First-principles data

* ZrSnSe3S (Pmn21): r²SCAN+rVV10 electrons per atom (filled shells, S 3p) 4.6, band centre from the Fermi level (filled shells, S 3p) -2.59 eV
* CoSn2 (C2/m): r2SCAN electrons per atom (filled shells, Co 3d) 8.0, band centre from the Fermi level (filled shells, Co 3d) -1.92 eV, electrons per atom (filled shells, Sn 5s) 1.5, band centre from the Fermi level (filled shells, Sn 5s) -7.27 eV, electrons per atom (filled shells, Sn 5p) 2.6, band centre from the Fermi level (filled shells, Sn 5p) -3.76 eV
* TaAgAu (P4/nmm): r2SCAN electrons per atom (filled shells, Ta 5d) 4.0, band centre from the Fermi level (filled shells, Ta 5d) -2.26 eV, electrons per atom (filled shells, Ag 4d) 9.9, band centre from the Fermi level (filled shells, Ag 4d) -4.65 eV, electrons per atom (filled shells, Au 5d) 9.6, band centre from the Fermi level (filled shells, Au 5d) -5.10 eV
* Co4AsP3 (Pm): r2SCAN electrons per atom (filled shells, P 3p) 3.6, band centre from the Fermi level (filled shells, P 3p) -5.36 eV
* Hf2TaNi (P4/mmm): r2SCAN electrons per atom (filled shells, Hf 5d) 3.1, band centre from the Fermi level (filled shells, Hf 5d) -2.31 eV, electrons per atom (filled shells, Ta 5d) 4.0, band centre from the Fermi level (filled shells, Ta 5d) -1.88 eV, electrons per atom (filled shells, Ni 3d) 8.8, band centre from the Fermi level (filled shells, Ni 3d) -2.33 eV
* MnZn13 (C2/m): r2SCAN electrons per atom (filled shells, Mn 3d) 5.7, band centre from the Fermi level (filled shells, Mn 3d) -3.52 eV, electrons per atom (filled shells, Zn 3d) 10, band centre from the Fermi level (filled shells, Zn 3d) -8.00 eV
* Ti3Pd5 (Ibam): r2SCAN electrons per atom (filled shells, Ti 3d) 2.7, band centre from the Fermi level (filled shells, Ti 3d) -2.25 eV, electrons per atom (filled shells, Pd 4d) 9.2, band centre from the Fermi level (filled shells, Pd 4d) -3.70 eV
* CuBe (Pm-3m): r2SCAN electrons per atom (filled shells, Cu 3d) 9.6, band centre from the Fermi level (filled shells, Cu 3d) -3.89 eV
* C11H14N2O3 (P1): r²SCAN+rVV10 electrons per atom (filled shells, N 2p) 3.5, band centre from the valence band top (filled shells, N 2p) -5.55 eV
* Mn2CuSnGe (Pmma): r2SCAN electrons per atom (filled shells, Mn 3d) 5.8, band centre from the Fermi level (filled shells, Mn 3d) -2.70 eV, electrons per atom (filled shells, Cu 3d) 9.7, band centre from the Fermi level (filled shells, Cu 3d) -3.10 eV, electrons per atom (filled shells, Sn 5s) 1.5, band centre from the Fermi level (filled shells, Sn 5s) -8.01 eV
* La2SnBr8 (C2/m): r²SCAN+rVV10 electrons per atom (filled shells, Br 4p) 5.3, band centre from the valence band top (filled shells, Br 4p) -2.35 eV
* C12H13NO8 (P-1): r²SCAN+rVV10 electrons per atom (filled shells, N 2p) 3.9, band centre from the valence band top (filled shells, N 2p) -6.82 eV
* AgCu2PdCl8 (P2/m): r²SCAN+U+rVV10 electrons per atom (filled shells, Ag 4d) 9.5, band centre from the valence band top (filled shells, Ag 4d) -3.77 eV, electrons per atom (filled shells, Cu 3d) 9.4, band centre from the valence band top (filled shells, Cu 3d) -3.89 eV, electrons per atom (filled shells, Pd 4d) 8.7, band centre from the valence band top (filled shells, Pd 4d) -2.02 eV
* CeMo2SbO9 (C2/c): r²SCAN+U electrons per atom (filled shells, Sb 5s) 1.5, band centre from the valence band top (filled shells, Sb 5s) -7.93 eV, electrons per atom (filled shells, Sb 5p) 1.5, band centre from the valence band top (filled shells, Sb 5p) -5.41 eV, electrons per atom (filled shells, O 2p) 4.8, band centre from the valence band top (filled shells, O 2p) -4.81 eV
* Li2YPuS4 (P2/m): r2SCAN electrons per atom (filled shells, Y 4d) 1.7, electrons per atom (filled shells, Pu 6d) 2.1, electrons per atom (filled shells, Pu 5f) 5.3, band centre from the valence band top (filled shells, Pu 5f) -0.75 eV, electrons per atom (filled shells, S 3p) 4.8, band centre from the valence band top (filled shells, S 3p) -3.06 eV
* Pb2ZrTiO6 (Pm): r2SCAN electrons per atom (filled shells, Pb 6s) 1.8, band centre from the valence band top (filled shells, Pb 6s) -5.65 eV, electrons per atom (filled shells, Pb 6p) 0.9, band centre from the valence band top (filled shells, Pb 6p) -3.23 eV, electrons per atom (filled shells, Zr 4d) 1.8, band centre from the valence band top (filled shells, Zr 4d) -3.53 eV
* PbFCl-type EuBrF (P4/nmm): r2SCAN electrons per atom (filled shells, Eu 5d) 0.8, band centre from the valence band top (filled shells, Eu 5d) -6.35 eV, electrons per atom (filled shells, Eu 4f) 7.0, band centre from the valence band top (filled shells, Eu 4f) -0.09 eV, electrons per atom (filled shells, Br 4p) 5.3, band centre from the valence band top (filled shells, Br 4p) -5.05 eV
* C9H9N (P21/c): r²SCAN+rVV10 electrons per atom (filled shells, C 2p) 2.9, band centre from the valence band top (filled shells, C 2p) -4.10 eV, electrons per atom (filled shells, H 1s) 0.7, band centre from the valence band top (filled shells, H 1s) -5.12 eV, electrons per atom (filled shells, N 2p) 3.6, band centre from the valence band top (filled shells, N 2p) -2.98 eV
* Y2MnCo3Ge4 (P-4m2): r2SCAN electrons per atom (filled shells, Ge 4s) 1.4, band centre from the Fermi level (filled shells, Ge 4s) -9.09 eV, electrons per atom (filled shells, Ge 4p) 3.1, band centre from the Fermi level (filled shells, Ge 4p) -3.31 eV
* Sr8P5Cl (I-4): r²SCAN+rVV10 electrons per atom (filled shells, P 3p) 5.0, band centre from the valence band top (filled shells, P 3p) -1.05 eV, electrons per atom (filled shells, Cl 3p) 5.7, band centre from the valence band top (filled shells, Cl 3p) -5.54 eV
* Ba2CuAu3Bi4 (P-4m2): r²SCAN+rVV10 electrons per atom (filled shells, Ba 5p) 6.0, band centre from the Fermi level (filled shells, Ba 5p) -14.07 eV, electrons per atom (filled shells, Cu 3d) 9.8, band centre from the Fermi level (filled shells, Cu 3d) -2.68 eV, electrons per atom (filled shells, Au 5d) 9.7, band centre from the Fermi level (filled shells, Au 5d) -4.80 eV
* Ba4CeIr3O12 (C2/m): r2SCAN electrons per atom (filled shells, Ba 5p) 5.9, band centre from the Fermi level (filled shells, Ba 5p) -12.35 eV, electrons per atom (filled shells, Ce 5d) 1.6, band centre from the Fermi level (filled shells, Ce 5d) -4.05 eV, electrons per atom (filled shells, Ce 4f) 1.0, band centre from the Fermi level (filled shells, Ce 4f) -2.35 eV
* AgSnF5 (C2/c): r2SCAN electrons per atom (filled shells, Ag 4d) 9.9, band centre from the valence band top (filled shells, Ag 4d) -0.63 eV, electrons per atom (filled shells, Sn 5s) 0.5, band centre from the valence band top (filled shells, Sn 5s) -8.27 eV, electrons per atom (filled shells, Sn 5p) 0.6, band centre from the valence band top (filled shells, Sn 5p) -5.79 eV
* C9H5Cl2NO (P2/c): r²SCAN+rVV10 electrons per atom (filled shells, N 2p) 3.4, band centre from the valence band top (filled shells, N 2p) -4.20 eV, electrons per atom (filled shells, Cl 3p) 5.1, band centre from the valence band top (filled shells, Cl 3p) -3.65 eV
* Lu(ClO4)3·3H2O (P-1): r²SCAN+rVV10 electrons per atom (filled shells, Lu 5d) 1.2, band centre from the valence band top (filled shells, Lu 5d) -4.41 eV, electrons per atom (filled shells, Lu 4f) 14, band centre from the valence band top (filled shells, Lu 4f) -1.93 eV, electrons per atom (filled shells, H 1s) 0.3, band centre from the valence band top (filled shells, H 1s) -6.81 eV
* Nb2GaC (R3m): r2SCAN electrons per atom (filled shells, C 2p) 3.1, band centre from the Fermi level (filled shells, C 2p) -4.74 eV
* La2Mg3Ni2Ga (Cm): r2SCAN electrons per atom (filled shells, La 5d) 2.7, band centre from the Fermi level (filled shells, La 5d) -1.97 eV, electrons per atom (filled shells, La 4f) 0.2, band centre from the Fermi level (filled shells, La 4f) -1.36 eV, electrons per atom (filled shells, Ni 3d) 9.0, band centre from the Fermi level (filled shells, Ni 3d) -1.82 eV
* Sr2RhP (R3m): r²SCAN+rVV10 electrons per atom (filled shells, Rh 4d) 8.7, band centre from the Fermi level (filled shells, Rh 4d) -2.37 eV, electrons per atom (filled shells, P 3p) 4.2, band centre from the Fermi level (filled shells, P 3p) -3.43 eV
* CmIrH6 (R-3m): r2SCAN electrons per atom (filled shells, H 1s) 1.1, band centre from the valence band top (filled shells, H 1s) -3.83 eV
* Ag8AuIn2 (C2/m): r2SCAN electrons per atom (filled shells, In 5p) 2.5, band centre from the Fermi level (filled shells, In 5p) -3.44 eV
* Y3Mg3PtZn2 (P-62m): r2SCAN electrons per atom (filled shells, Y 4d) 2.4, band centre from the Fermi level (filled shells, Y 4d) -1.54 eV, electrons per atom (filled shells, Pt 5d) 9.3, band centre from the Fermi level (filled shells, Pt 5d) -3.37 eV, electrons per atom (filled shells, Zn 3d) 9.9, band centre from the Fermi level (filled shells, Zn 3d) -7.13 eV
* C11H11Br2N2Sb (P21/m): r²SCAN+rVV10 electrons per atom (filled shells, Sb 5s) 1.8, band centre from the valence band top (filled shells, Sb 5s) -6.97 eV, electrons per atom (filled shells, Sb 5p) 2.0, band centre from the valence band top (filled shells, Sb 5p) -2.66 eV, electrons per atom (filled shells, Br 4p) 5.6, band centre from the valence band top (filled shells, Br 4p) -1.10 eV